DFT results

crystal & space group & case & method & remark & result \\
\hline
InGaAl2N4 & P-6m2 & at 8 GPa & HSE06@PBE & - & calculated E$_g$ (direct) 3.199 eV \\
ZnCdS$_2$ & R3m & - & PBEsol & without LO-TO splitting & highest optical phonon frequency at Γ 334 cm-1 \\
PtRbCsCl$_6$ & F-43m & at 3 GPa & LDA & - & atomic volume 23 Å3/atom \\
Ge$_3$N$_4$ & I-43d & - & PBEsol & - & softest optical mode frequency at q = 0 (negative if unstable) 141.8 cm-1; average high-frequency dielectric constant 5.752 \\